## a-In-Ga-O (cation ratio In:Ga = 1:2), Ga atom (bonded to 4 O; 3.31 Å from the defect) at an O vacancy holding one H (charge -1; as H on metal; the missing O was bonded to 1 In and 2 Ga; nearest metals Ga at 1.5 Å, In at 1.6 Å, Ga at 2.3 Å, Ga at 3.3 Å and In at 3.4 Å)
HSE06 on r2SCAN geometries results
remark: such values missed their lab check; a learned potential made the glass; metals trap two of the electrons, and in HSE06 such forms are almost never as stable as charge +1
NQCC C_Q for Ga-71: 15.3 MHz

## amorphous multicomponent oxide with In, Ga and Zn cations in a mole ratio of 1:4:1, Ga atom (bonded to 5 O; 3.97 Å from the defect) at interstitial H (charge -1; as a hydroxyl; nearest metals Zn at 2.4 Å, Ga at 2.5 Å, In at 2.6 Å, Zn at 2.7 Å and Zn at 2.7 Å)
HSE06 on r2SCAN geometries results
remark: such values missed their lab check; a learned potential made the glass; it may ionize in a larger cell; metals trap two of the electrons, and in HSE06 such forms are almost never as stable as charge +1
NQCC C_Q for Ga-71: -7.6 MHz